According to HSE, substitutional Mo on the Y site in O6ScY3 [R-3] (1 of 12 replaced) (remark: doubtful: two programs disagree under PBEsol) has a largest atomic spin magnetic moment of 2.010 Bohr magnetons. According to r2SCAN+D3(BJ), Al3CuTi2(10-10) [P63/mmc] (13.3 Å slab) has a net spin moment of 0.30 μ_B/atom. According to GGA-PBEsol, substitutional S on the Cl site in BaClO3V [Pnma] (1 of 8 replaced) has a substitution energy E_sub of 3.31 eV. At the HSE level, the (11-20) surface of BiGaO3 [R-3] (5.2 Å film) shows a theoretical Eg^dir of 4.784 eV. According to HLE17, Ag2HgS4Si [I-42m] has an electron effective mass m* of 0.25 mₑ. At the HSE level, the (11-20) surface of BaNi3 [R-3m] (10.2 Å film) (remark: doubtful: the cells may be in different spin or electronic states, so their differences needn't come from the stated change) shows a work function φ of 2.68 eV. According to r²SCAN, ordered Rb0.8K0.2F [I4/m] has a mean atomic volume of 21.7 Å^3/atom. At the HSE level, a neutral Ir vacancy (next to 10 Ir and 2 Nb) in NbIr7 [Fm-3m] (32-atom cell) shows a density of states N(E) averaged over approximately EF ± 0.4 eV of 0.594 states/eV per atom.